HSE run on cubic double perovskite barium zinc tungstate finished: calculated electronic band gap = 4.59 eV
HSE run on Y₂HfO₅ (space group Cmcm, no. 63) finished: calculated electronic band gap = 5.80 eV